First-principles data

When the initial uptake of MoCl5 with no inhibitor on a-WO3 (4.1 OH/nm², model of W native oxide) vs. a-SiO2 (4.1 OH/nm²) (precursor at 10 Pa) is calculated with transition-state theory on optB88-vdW//r2SCAN+rVV10 (no better than guessing on published processes) (remark: r2SCAN+rVV10 missed its lab check on sticking probabilities; first steps on ideal surfaces, not a film's selectivity; one patch of a glass that a learned potential made; the limits are for a further step that takes 1 s or no time; the slab has a lower form; this approach missed its lab check on selectivity; uptake on SiO2 may be too low; uptake on oxidised W may be too low), the lower limit of log10 of the uptake rate on oxidised W over that on SiO2 (250 °C) is -1.9, the lower limit of log10 of the uptake rate on oxidised W over that on SiO2 (400 °C) is -1.8, the lower limit of log10 of the uptake rate on oxidised W over that on SiO2 (550 °C) is -1.5, the upper limit of log10 of the uptake rate on oxidised W over that on SiO2 (250 °C) is 0.0, the upper limit of log10 of the uptake rate on oxidised W over that on SiO2 (400 °C) is 0.4 and the upper limit of log10 of the uptake rate on oxidised W over that on SiO2 (550 °C) is 0.7.